DFT results

compound	case	theory	relative contribution of polar optical phonons to hole scattering in the pure crystal at 600 K [%]	intrinsic hole–polar-phonon scattering rate at 600 K [per ps]	AMSET electrical conductivity at 600 K for a hole concentration of 10¹⁹ cm⁻³ [S/cm]	Seebeck coefficient calculated with AMSET at 600 K and a hole concentration of 10¹⁹ cm⁻³ [μV/K]
rhombohedral GeSb₂Te₄	temperature: 600, bands: hse06, carriers: holes, doping: 19	AMSET without the carriers' screening of phonons (r²SCAN's bands fitted to HSE06's, with spin-orbit coupling)	88	60.8	201	262